First-principles data

[HSEsol] Zr2TaRh (Cmmm): calculated energy band gap = 0.00 eV